DFT results

At the PBE+U level, VNdKO4 (Pbcm) shows a formation energy of -2.9 eV/atom.
According to GGA-PBE, ordered Sn0.375Si0.625 (Pm) (at the lattice parameters of Ge3Si5) has a density of states within about 0.4 eV of the Fermi level of 0.275 states/eV per atom.
At the r²SCAN level, dhcp Al (P63/mmc) (at 3 GPa) (remark: without LO-TO splitting) shows a highest zone-center phonon of 369 cm-1.
At the GGA-PBEsol level, rutile GeO2 (ε = +1.5% along [001], all other strain components zero) shows a mean distance to the nearest neighbour of 1.901 Å, a shortest distance from O to its first shell of neighbours of 1.901 Å and a longest distance from O to its first shell of neighbours of 1.918 Å.